Q: What does r²SCAN+rVV10 give for GeSe (germanium(II) selenide) (Cmcm)?
A: The principal EFG component V_zz at the Ge site is -9.29 ×10²¹ V/m², the quadrupole asymmetry parameter for germanium is 0.02, the magnitude of the Ge quadrupole coupling constant is 44.0 MHz, the highest-frequency Ge NQR line is 7.34 MHz, the principal EFG component V_zz at the Se site is -0.32 ×10²¹ V/m² and the quadrupole asymmetry parameter for selenium is 0.19.

Task: estimate the r2SCAN result for Zr6Zn5Ga (Immm).
Answer: principal EFG component V_zz at the Ga site 0.18 ×10²¹ V/m², quadrupole asymmetry parameter for gallium 0.51, magnitude of the Ga quadrupole coupling constant 0.736 MHz and highest-frequency Ga NQR line 0.383 MHz

Task: estimate the r2SCAN result for YHfAs2 (R-3m).
Answer: principal EFG component V_zz at the Y site 0.74 ×10²¹ V/m², quadrupole asymmetry parameter for yttrium 0.00, principal EFG component V_zz at the Hf site -3.58 ×10²¹ V/m², quadrupole asymmetry parameter for hafnium 0.00, magnitude of the Hf quadrupole coupling constant 292 MHz and highest-frequency Hf NQR line 62.6 MHz

Task: estimate the r2SCAN result for ScAgO2 (P63/mmc).
Answer: principal EFG component V_zz at the Ag site -19.3 ×10²¹ V/m², quadrupole asymmetry parameter for silver 0.00, principal EFG component V_zz at the Sc site 3.74 ×10²¹ V/m², quadrupole asymmetry parameter for scandium 0.00, magnitude of the Sc quadrupole coupling constant 19.9 MHz and highest-frequency Sc NQR line 4.26 MHz